orthorhombic Sr2Cd3O5 (Immm, orthorhombic), on the lattice of Sr2Zn3O5; PBEsol; mean nearest-neighbor separation: 2.128 Å; mean distance between the Cd site and its first-shell neighbors: 2.107 Å
monoclinic InGaBAlP4 (Pm, monoclinic), -2.4% uniaxial strain along [001]; r²SCAN; minimum optical phonon frequency ω_min at the Γ point (imaginary modes negative): 67.64 cm-1
Zr4CN3 (P-3m1); r²SCAN-L; enthalpy of formation: -1.59 eV per atom
Ru2Ni (I4/mmm); PBEsol; resistivity ρ at 300 K: 11.0 uOhm cm